{"compound": "TlInTiF6", "space_group": "Cm", "system": "Cl-for-F substitution (site 3 of 4), 1 out of 24", "method": "LDA", "remark": "doubtful: it includes the strain energy of another functional's geometry", "substitution energy E_sub [eV]": 2.33}
{"compound": "Ta3S5", "space_group": "P1", "system": "Cl-for-S substitution (site 7 of 10), 1 out of 20", "method": "PET-MAD-S 1.6 (machine-learned potential)", "substitution energy E_sub [eV]": 0.01}
{"compound": "famatinite-type Cu3SbSe4", "system": "Ti-for-Sb substitution, 1 out of 4", "method": "AM05", "remark": "doubtful: it includes the strain energy of another functional's geometry", "substitution energy E_sub [eV]": -2.17}
{"compound": "epsilon-TaN", "space_group": "P-62m", "system": "Ir-for-Ta substitution (6-fold site), 1 out of 18", "method": "r2SCAN+rVV10", "remark": "doubtful: it includes the strain energy of another functional's geometry", "substitution energy E_sub [eV]": 5.12}
{"compound": "cubic double perovskite Ba2YMoO6", "system": "Sc-for-Y substitution, 1 out of 4", "method": "PBEsol", "substitution energy E_sub [eV]": -0.20}
{"compound": "YSc2Pd4Zn", "space_group": "R-3m", "system": "La-for-Y substitution, 1 out of 4", "method": "HSE06", "remark": "doubtful: it includes the strain energy of another functional's geometry", "substitution energy E_sub [eV]": 0.48}
{"compound": "Sr2CaO3", "space_group": "P-3m1", "system": "Ba-for-Sr substitution, 1 out of 8", "method": "HSE06", "remark": "doubtful: it includes the strain energy of another functional's geometry", "substitution energy E_sub [eV]": 0.80}
{"compound": "Ta3Ru", "space_group": "P4/mmm", "system": "Au-for-Ru substitution, 1 out of 8", "method": "PBEsol", "substitution energy E_sub [eV]": 1.47}
{"compound": "Zr6GaBi", "space_group": "Pm-3", "system": "Y substituting for Zr, 1 in 24", "method": "r2SCAN", "substitution energy E_sub [eV]": 0.28}
{"compound": "W2MoAl", "space_group": "Ama2", "system": "Nb-for-Mo substitution, 1 out of 8", "method": "r2SCAN+rVV10", "substitution energy E_sub [eV]": -0.11}
{"compound": "Ti3Ni4", "space_group": "R-3", "system": "Fe-for-Ni substitution (8-fold site), 1 out of 16", "method": "PBEsol", "substitution energy E_sub [eV]": 0.04}
{"compound": "In6N3PAs2", "space_group": "P3m1", "system": "Mg substituting for In (site 1 of 6), 1 in 18", "method": "PET-OMat-S (machine-learned potential)", "substitution energy E_sub [eV]": -0.49}
{"compound": "YInSe2", "space_group": "R-3m", "system": "Sn substituting for Y, 1 in 7", "method": "HSE06", "remark": "doubtful: it includes the strain energy of another functional's geometry", "substitution energy E_sub [eV]": 4.84}
{"compound": "SnZnCrSe4", "space_group": "Imma", "system": "Au substituting for Sn, 1 in 4", "method": "r2SCAN+rVV10", "remark": "doubtful: it includes the strain energy of another functional's geometry", "substitution energy E_sub [eV]": 1.16}
{"compound": "In4Ga3As6Sb", "space_group": "Cm", "system": "Sn-for-As substitution (site 2 of 6), 1 out of 18", "method": "PBEsol", "substitution energy E_sub [eV]": 1.28}
{"compound": "MgRu2Ge2", "space_group": "P4/mbm", "system": "Pt-for-Ru substitution, 1 out of 12", "method": "r2SCAN+rVV10", "substitution energy E_sub [eV]": 0.01}